First-principles data

r2SCAN meta-GGA run on Y₃Ga₃Al (C2/m, no. 12) finished: theoretical density = 5.34 g/cm³, E_compound − E_competing phases = 7 meV/atom, atomisation energy per atom = 4.22 eV per atom, density of states at the Fermi level = 0.40 per eV per atom
r2SCAN meta-GGA run on Rb₃V₅O₁₄ (P31m, no. 157) finished: theoretical density = 3.50 g/cm³, E_compound − E_competing phases = -15 meV/atom, atomisation energy per atom = 5.52 eV per atom
r2SCAN+rVV10 run on ScTi₂Sn (Cmcm, no. 63), non-spin-polarized finished: theoretical density = 5.60 g/cm³, atomisation energy per atom = 4.73 eV per atom, density of states at the Fermi level = 0.921 per eV per atom
HSE06 hybrid DFT run on Ba₇BiNb₄V₄O₂₄ (P1, no. 1) finished: theoretical density = 6.67 g/cm³, E_compound − E_competing phases = 52 meV/atom
r2SCAN meta-GGA run on Ti3Pt7 (C2/m) finished: theoretical density = 16.53 g/cm³, E_compound − E_competing phases = 16 meV/atom, atomisation energy per atom = 6.33 eV per atom, density of states at the Fermi level = 0.42 per eV per atom
r2SCAN+rVV10 run on Y₄CoTe (Pnma, no. 62) finished: theoretical density = 5.79 g/cm³, E_compound − E_competing phases = 43 meV/atom, atomisation energy per atom = 4.69 eV per atom, density of states at the Fermi level = 0.49 per eV per atom
r2SCAN meta-GGA run on YPb2 (P6/mmm) finished: theoretical density = 9.39 g/cm³, E_compound − E_competing phases = 239 meV/atom, atomisation energy per atom = 3.52 eV per atom, density of states at the Fermi level = 0.59 per eV per atom
HSEsol run on Sr₇Al₁₂WO₂₄Se₂ (Cm, no. 8) finished: theoretical density = 3.53 g/cm³, E_compound − E_competing phases = 134 meV/atom
r2SCAN meta-GGA run on ordered Ga₀.₇₅Al₀.₂₅N (Cm, no. 8) finished: theoretical density = 5.43 g/cm³, E_compound − E_competing phases = 4 meV/atom, atomisation energy per atom = 4.78 eV per atom
r2SCAN meta-GGA run on full-Heusler Ni₂MnSb finished: theoretical density = 8.91 g/cm³, E_compound − E_competing phases = 109 meV/atom, atomisation energy per atom = 3.96 eV per atom, density of states at the Fermi level = 0.51 per eV per atom
r2SCAN meta-GGA run on Ba₃MgNb₂O₉ (P3̄m1, no. 164) finished: theoretical density = 6.18 g/cm³, E_compound − E_competing phases = -58 meV/atom, atomisation energy per atom = 6.30 eV per atom [expt.: density 6.236 g/cm³ (1:2 ordered hexagonal perovskite, theoretical density from lattice parameters)]
r2SCAN+rVV10 run on CsSnSe3 (P-1) finished: theoretical density = 4.78 g/cm³, E_compound − E_competing phases = -15 meV/atom, atomisation energy per atom = 3.27 eV per atom [expt.: density 4.762 g/cm³ (triclinic, single crystal, X-ray density)]
r2SCAN+rVV10 run on double perovskite Ba₂ZnWO₆ finished: theoretical density = 7.76 g/cm³, E_compound − E_competing phases = -31 meV/atom, atomisation energy per atom = 5.94 eV per atom
r2SCAN meta-GGA run on Gd3BiO3 (C2/m) finished: theoretical density = 8.81 g/cm³, E_compound − E_competing phases = 8 meV/atom, atomisation energy per atom = 6.23 eV per atom
r2SCAN meta-GGA run on Li₉CaMg₃ (C2/m, no. 12) finished: theoretical density = 0.96 g/cm³, E_compound − E_competing phases = 37 meV/atom, atomisation energy per atom = 1.65 eV per atom, density of states at the Fermi level = 0.51 per eV per atom
r2SCAN0 run on Ba₂₃Sr₈PdO₃₂ (Pmmm, no. 47), non-spin-polarized finished: theoretical density = 5.87 g/cm³